Q: What does r2SCAN ΔSCF on r2SCAN+rVV10 geometries give for a C atom (in C9H23HfN3; bonded to 3 H and C; one of 3 alike) of the adsorbed product of the step O-Hf(NEtMe)3* + H → O-Hf(NEtMe)2(NMeCHMe)* + H2 (earlier: Hf(NEtMe)4 binds at O-H and loses NEtMe as HNEtMe) on (101) surface of α-cristobalite SiO₂ with a single-silanol density of 4.9 nm⁻² (0.61 nm⁻² coverage) (remark: its lab check passed, but had no case like this; the product may have lower forms)?
A: The core-level C 1s binding energy (from the vacuum level of the adsorbate-free surface, calibrated to one measured line) is 290.07 eV.

Q: What does r2SCAN ΔSCF on r2SCAN+rVV10 geometries give for a C atom (in C2H3O2; bonded to 2 O and C) of reacted acetic acid (split into C2H3O2 (on Hf) and H (on O)) on hydroxylated (-111) face of monoclinic-phase HfO₂ bearing 2.3 terminal and 2.3 bridging OH groups per square nanometer (0.76 nm⁻² coverage) (remark: its lab check passed, but had no case like this; other products may be lower; less sure, as electrons probably drifted into a level that the hole pulls down)?
A: The core-level C 1s binding energy (from the vacuum level of the adsorbate-free surface, calibrated to one measured line) is 293.95 eV.

Task: estimate the PBEsol ΔSCF on r2SCAN+rVV10 geometries result for a C atom (in C6H14N; bonded to H, N and 2 C; one of 2 alike) of the adsorbed product of the step SiH3(NiPr2) → SiH3* + NiPr2* on clean Ru(0001) (0.99 nm⁻² coverage) (remark: its lab check passed, but had no case like this; the product may have lower forms).
Answer: core-level C 1s binding energy (from the Fermi level, calibrated to one measured line) 285.26 eV

Q: What does PBEsol ΔSCF on r2SCAN+rVV10 geometries give for a C atom (bonded to 3 H and C) of intact adsorbed BuSH on Mo(110) slab with a p(2×1) array of O adatoms in threefold-coordinated hollows (½ monolayer) (0.89 nm⁻² coverage) (remark: its lab check passed, but had no case like this; at best metastable, as a reacted form is lower; the hole is probably overscreened in this small cell)?
A: The core-level C 1s binding energy (from the Fermi level, calibrated to one measured line) is 284.55 eV.

Q: What does PBEsol ΔSCF on r2SCAN+rVV10 geometries give for a C atom (in C3H6O2; bonded to 2 H and 2 C) of reacted EtCOOH (inserted into a surface Si-Si bond) on Si(100)-(2×1), with one OH and one H on each dimer, and every OH on the same side of the row (coverage 0.85 per nm²) (remark: other products may be lower)?
A: The core-level C 1s binding energy (from the vacuum level of the adsorbate-free surface, calibrated to one measured line) is 289.51 eV.

Q: What does RPBE ΔSCF on r2SCAN+rVV10 geometries give for a C atom (bonded to H, C and N, and to Rh of the surface; one of 2 alike) of intact adsorbed pyrrole on clean Rh(111) (1.01 nm⁻² coverage) (remark: its lab check passed, but had no case like this)?
A: The core-level C 1s binding energy (from the Fermi level, calibrated to one measured line) is 285.30 eV.

Task: estimate the PBEsol ΔSCF on r2SCAN+rVV10 geometries result for a C atom (in C5H5Ru; bonded to H, 2 C and Ru; one of 5 alike) of the adsorbed product of the step RuCp2 → Ru(C5H5)* + C5H5* on clean Pt(111) (0.94 nm⁻² coverage) (remark: its lab check passed, but had no case like this; the program warned about the relaxation's electronic state; the product may have lower forms).
Answer: core-level C 1s binding energy (from the Fermi level, calibrated to one measured line) 284.49 eV

Q: What does PBEsol ΔSCF on r2SCAN+rVV10 geometries give for a C atom (bonded to 3 F and C; one of 2 alike) of intact adsorbed hexafluoroacetylacetone (enol) on clean (110) surface of RuAl (1.00 nm⁻² coverage) (remark: its lab check passed, but had no case like this)?
A: The core-level C 1s binding energy (from the Fermi level, calibrated to one measured line) is 291.34 eV.

Task: estimate the HSE06 ΔSCF on r2SCAN+rVV10 geometries result for a C atom (bonded to 3 H and C; C-C 1.48 Å) of intact adsorbed acetone on bare α-Al₂O₃ (0001) substrate (0.73 nm⁻² coverage).
Answer: core-level C 1s binding energy (from the vacuum level of the adsorbate-free surface, calibrated to one measured line) 290.98 eV

Q: What does HSE06 ΔSCF on r2SCAN+rVV10 geometries give for a C atom (bonded to H, O and 2 C) of intact adsorbed iPrOH on pristine am-InGaZnO₄ surface (0.86 nm⁻² coverage) (remark: its lab check passed, but had no case like this; one small patch, and a learned potential made the glass)?
A: The core-level C 1s binding energy (from the vacuum level of the adsorbate-free surface, calibrated to one measured line) is 292.73 eV.

Task: estimate the RPBE ΔSCF on r2SCAN+rVV10 geometries result for a C atom (bonded to 3 H and C; one of 12 alike) of gaseous tris(N,N'-diisopropylformamidinato)indium (In(iPr-fmd)3) (molecule in isolation) (remark: its lab check passed, but lacked some of these elements).
Answer: core-level C 1s binding energy (from the vacuum level, calibrated to one measured line) 289.77 eV and core-level C 1s binding-energy shift (relative to C bonded to 4 H in gaseous CH4) -1.07 eV

Q: What does HSE06 ΔSCF give for the mean line of the regular C atoms inside the 3C-SiC in a stack of SiO2 on 3C-SiC(001) (remark: one small model of the interface)?
A: The core-level C 1s binding energy (from the valence band maximum of 3C-SiC, calibrated to one measured line) is 281.45 eV.

Q: What does PBEsol ΔSCF on r2SCAN+rVV10 geometries give for a C atom (bonded to O and 2 C, and to Cu of the surface; C-O 1.44 Å, C-C 1.47 to 1.52 Å, C-surface Cu 2.05 Å) of intact adsorbed hexafluoroacetylacetone (enol) on bare Cu(111) (coverage 1.14 per nm²) (remark: its lab check passed, but had no case like this)?
A: The core-level C 1s binding energy (from the Fermi level, calibrated to one measured line) is 285.48 eV.

Q: What does PBEsol ΔSCF on r2SCAN+rVV10 geometries give for a C atom (bonded to 3 H and C) of intact adsorbed acetic acid on hydroxyl-covered monoclinic ZrO₂(-111) with a bridging OH density of 4.5 × 10¹⁴ cm⁻² (0.75 nm⁻² coverage) (remark: its lab check passed, but had no case like this; at best metastable, as a reacted form is lower; a bond of the surface opens)?
A: The core-level C 1s binding energy (from the vacuum level of the adsorbate-free surface, calibrated to one measured line) is 290.22 eV.

Task: estimate the r2SCAN ΔSCF on r2SCAN+rVV10 geometries result for a C atom (in C2H5; bonded to 2 H and C, and to Si of the surface) of reacted ZnEt2 (split into C2H5Zn (on Ge) and C2H5 (on Si)) on Si₀.₅Ge₀.₅(100)-(2×1) slab whose dimer atoms each carry one H (0.82 nm⁻² coverage) (remark: its lab check passed, but had no case like this; one random arrangement of the alloy; other products may be lower).
Answer: core-level C 1s binding energy (from the vacuum level of the adsorbate-free surface, calibrated to one measured line) 289.00 eV

Task: estimate the r2SCAN ΔSCF on r2SCAN+rVV10 geometries result for a C atom (bonded to O and S, and to Ir of the surface) of intact adsorbed COS on clean Ir(111) (0.98 nm⁻² coverage) (remark: its lab check passed, but had no case like this; at best metastable, as a reacted form is lower).
Answer: core-level C 1s binding energy (from the Fermi level, calibrated to one measured line) 286.42 eV